Calculated properties

At the r²SCAN+rVV10 level, Fm-3m Ar(110)/I4/mmm Bi2O2Se(103) shows an ideal work of separation of 0.142 J/m2, a shortest nearest-neighbour distance across the interface of 3.37 Å and an interfacial dipole of -0.235 eV.

At the HSE06 + SOC level, the junction between Zn0.75Cd0.25S0.6875Te0.3125 and Zn0.6875Mg0.3125S0.0625Se0.9375 grown on GaAs(001) shows a CBO (Zn0.6875Mg0.3125S0.0625Se0.9375 relative to Zn0.75Cd0.25S0.6875Te0.3125) of 0.236 eV, a VBO (Zn0.75Cd0.25S0.6875Te0.3125 relative to Zn0.6875Mg0.3125S0.0625Se0.9375) of 0.649 eV, a calculated E_g(Zn0.75Cd0.25S0.6875Te0.3125) of 1.74 eV and a calculated E_g(Zn0.6875Mg0.3125S0.0625Se0.9375) of 2.63 eV.

At the r²SCAN+rVV10 level, Fm-3m Pt(100)/P4/nmm PbClF(001) (remark: this method failed a lab check: work of separation) shows an ideal work of separation of 0.935 J/m2.

According to r²SCAN+rVV10 with HSE06 band edges, I41/amd Zr9S2(110) on top of Fm-3m Na2Se(110) (remark: this method failed a lab check: a barrier's change between two metals on one substrate) has an electron barrier height of 0.246 eV and a hole barrier height of 2.70 eV.

At the r²SCAN+rVV10 level, F-43m Li2AgSb(110)/P213 RuGe(110) shows an ideal work of separation of 1.82 J/m2, a shortest nearest-neighbour distance across the interface of 2.58 Å and an interfacial dipole of -1.19 eV.

According to r²SCAN+rVV10 with HSE06 band edges, Pm-3n V3Sn(100) on top of P21 HfZrO4(001) [ferroelectric hafnia (100)] (remark: this method failed a lab check: a barrier's change between two metals on one substrate) has an electron barrier height of 1.64 eV and a hole barrier height of 4.08 eV.

According to r²SCAN+rVV10, Pm-3m Sr3SnO(100) on I-4 Hg2GeSe4(001) (remark: this method failed a lab check: work of separation) has an ideal work of separation of 1.82 J/m2.

According to a dielectric-dependent hybrid + SOC, the junction between SrHfO3 and BaSnO3 grown on BaSnO3(001) (remark: this method failed a lab check: barrier for electrons) has a CBO (BaSnO3 relative to SrHfO3) of -3.38 eV.